1. 4H-silicon carbide [#186], boron-on-carbon substitution next to an arsenic-on-silicon substitution, on the quasi-cubic site of C and the quasi-cubic site of Si, net spin 1 μB at charge +1 and 0 μB at charge 0: HSE06 hybrid DFT (remark: such values missed their lab check) Franck–Condon shift dFC in charge state +1, from the geometry of charge state 0 0.27 eV, Huang–Rhys S of the final charge state +1 after a vertical transition at the geometry of charge state 0 4.0, effective vibrational quantum ħΩ at charge +1 along the generalized coordinate Q between charge states +1 and 0 55 meV, Franck–Condon shift dFC in charge state 0, from the geometry of charge state +1 0.37 eV, Huang–Rhys S of the final charge state 0 after a vertical transition at the geometry of charge state +1 5.0, effective vibrational quantum ħΩ at charge 0 along the generalized coordinate Q between charge states +1 and 0 66 meV
2. rutile TiO2 [P42/mnm], Ru on Ti's site, net spin 1 μB at charge -1 and 0 μB at charge -2: DD-r²SCAN (remark: depends on the cell's size; such values missed their lab check) Franck–Condon shift dFC in charge state -1, from the geometry of charge state -2 0.52 eV, Huang–Rhys S of the final charge state -1 after a vertical transition at the geometry of charge state -2 10, effective vibrational quantum ħΩ at charge -1 along the generalized coordinate Q between charge states -1 and -2 35 meV, Franck–Condon shift dFC in charge state -2, from the geometry of charge state -1 0.49 eV, Huang–Rhys S of the final charge state -2 after a vertical transition at the geometry of charge state -1 9.6, effective vibrational quantum ħΩ at charge -2 along the generalized coordinate Q between charge states -1 and -2 33 meV
3. ordered Ga₀.₈₇₅Al₀.₁₂₅As [#216], nickel-on-gallium substitution, an ordered alloy, on the 4a site with 4 As neighbours at a mean 2.46 Å: r²SCAN with HSE06 band edges (remark: unreliable, as a larger cell changes the relaxation energy greatly; this method missed its lab check on levels) reorganization energy for electron capture by the q = 0 defect 0.13 eV, average phonon energy for electron capture in charge state 0 21 meV
4. wurtzite ZnO [P63mc], Ru on Zn's site, net spin 5 μB at charge +1 and 4 μB at charge 0: HSE06 hybrid DFT (remark: such values missed their lab check) Franck–Condon shift dFC in charge state +1, from the geometry of charge state 0 0.86 eV, Huang–Rhys S of the final charge state +1 after a vertical transition at the geometry of charge state 0 25, effective vibrational quantum ħΩ at charge +1 along the generalized coordinate Q between charge states +1 and 0 30 meV, Franck–Condon shift dFC in charge state 0, from the geometry of charge state +1 0.79 eV, Huang–Rhys S of the final charge state 0 after a vertical transition at the geometry of charge state +1 24, effective vibrational quantum ħΩ at charge 0 along the generalized coordinate Q between charge states +1 and 0 28 meV
5. alpha-quartz silica [#154], interstitial hydrogen atom next to a carbon-on-silicon substitution, net spin 1 μB at charge 0 and 0 μB at charge -1, in a metastable form at charge -1: r2SCAN meta-GGA (remark: it has rearranged away from the named sites; one charge is never the lowest (negative U); such values missed their lab check) Franck–Condon shift dFC in charge state 0, from the geometry of charge state -1 2.07 eV, Huang–Rhys S of the final charge state 0 after a vertical transition at the geometry of charge state -1 37, effective vibrational quantum ħΩ at charge 0 along the generalized coordinate Q between charge states 0 and -1 50 meV, Franck–Condon shift dFC in charge state -1, from the geometry of charge state 0 1.89 eV, Huang–Rhys S of the final charge state -1 after a vertical transition at the geometry of charge state 0 31, effective vibrational quantum ħΩ at charge -1 along the generalized coordinate Q between charge states 0 and -1 55 meV
6. beta-Ga2O3 [C2/m], N on O's site next to a vacancy of O, on the O site with 4 Ga neighbours at a mean 2.01 Å and the O site with 3 Ga neighbours at a mean 1.87 Å, net spin 0 μB at charge +3 and 1 μB at charge +2: DD-r²SCAN (remark: a lower electronic state was found; the pair isn't bound at some charges; such values missed their lab check) Franck–Condon shift dFC in charge state +3, from the geometry of charge state +2 2.41 eV, Huang–Rhys S of the final charge state +3 after a vertical transition at the geometry of charge state +2 33, effective vibrational quantum ħΩ at charge +3 along the generalized coordinate Q between charge states +3 and +2 73 meV, effective vibrational quantum ħΩ at charge +2 along the generalized coordinate Q between charge states +3 and +2 35 meV
7. ordered Hf₀.₅Zr₀.₅O₂ [#7], oxygen divacancy, on the O site with 2 Hf + 2 Zr neighbours at a mean 2.19 Å and the O site with 2 Hf + 2 Zr neighbours at a mean 2.19 Å, net spin 1 μB at charge +1 and 0 μB at charge 0, in a metastable form at charge +1: HISS (remark: such values missed their lab check) Franck–Condon shift dFC in charge state +1, from the geometry of charge state 0 0.81 eV, Huang–Rhys S of the final charge state +1 after a vertical transition at the geometry of charge state 0 25, effective vibrational quantum ħΩ at charge +1 along the generalized coordinate Q between charge states +1 and 0 25 meV, Franck–Condon shift dFC in charge state 0, from the geometry of charge state +1 0.85 eV, Huang–Rhys S of the final charge state 0 after a vertical transition at the geometry of charge state +1 25, effective vibrational quantum ħΩ at charge 0 along the generalized coordinate Q between charge states +1 and 0 26 meV
8. monoclinic zirconia [#14], vanadium-on-zirconium substitution, net spin 2 μB at charge -1 and 3 μB at charge -2: r2SCAN meta-GGA (remark: such values missed their lab check) Franck–Condon shift dFC in charge state -1, from the geometry of charge state -2 0.91 eV, Huang–Rhys S of the final charge state -1 after a vertical transition at the geometry of charge state -2 21, effective vibrational quantum ħΩ at charge -1 along the generalized coordinate Q between charge states -1 and -2 37 meV, effective vibrational quantum ħΩ at charge -2 along the generalized coordinate Q between charge states -1 and -2 33 meV
9. alpha-quartz GeO2 [P3121], interstitial H, net spin 0 μB at charge +1 and 1 μB at charge 0: r2SCAN meta-GGA (remark: one charge is never the lowest (negative U); from an extrapolated curve; such values missed their lab check) Franck–Condon shift dFC in charge state 0, from the geometry of charge state +1 1.88 eV, Huang–Rhys S of the final charge state 0 after a vertical transition at the geometry of charge state +1 82
10. alpha-alumina, arsenic-on-aluminum substitution, net spin 0 μB at charge -2 and 1 μB at charge -3: HSE06 hybrid DFT (remark: one charge is never the lowest (negative U); from an extrapolated curve; such values missed their lab check) Franck–Condon shift dFC in charge state -3, from the geometry of charge state -2 2.05 eV, Huang–Rhys S of the final charge state -3 after a vertical transition at the geometry of charge state -2 47
11. wurtzite gallium nitride [#186], oxygen-on-nitrogen substitution next to a lithium-on-gallium substitution, net spin 1 μB at charge 0 and 0 μB at charge -1: r2SCAN meta-GGA (remark: from an extrapolated curve; such values missed their lab check) Franck–Condon shift dFC in charge state 0, from the geometry of charge state -1 0.31 eV, Huang–Rhys S of the final charge state 0 after a vertical transition at the geometry of charge state -1 7.8
12. diamond cubic Si [Fd-3m], Zn on Si's site next to interstitial F, net spin 1 μB at charge 0 and 0 μB at charge -1: HSE06 hybrid DFT (remark: such values missed their lab check) Franck–Condon shift dFC in charge state 0, from the geometry of charge state -1 0.16 eV, Huang–Rhys S of the final charge state 0 after a vertical transition at the geometry of charge state -1 7.5, effective vibrational quantum ħΩ at charge 0 along the generalized coordinate Q between charge states 0 and -1 21 meV, Franck–Condon shift dFC in charge state -1, from the geometry of charge state 0 0.20 eV, Huang–Rhys S of the final charge state -1 after a vertical transition at the geometry of charge state 0 7.9, effective vibrational quantum ħΩ at charge -1 along the generalized coordinate Q between charge states 0 and -1 25 meV